| crystal | case | functional | remark | stable charge with the Fermi level at the VBM of amorphous Si3N4 [e] | stable charge with the Fermi level at the CBM of amorphous Si3N4 [e] |
|---|---|---|---|---|---|
| an N dangling bond (backed by two Si) near the interface of SiO2 on Si3N4 | 5.1 Å into the amorphous Si3N4 from interface 1 | DFT-HSE06 | one site in one model; shallow levels aren't counted | 0.00 | -3 |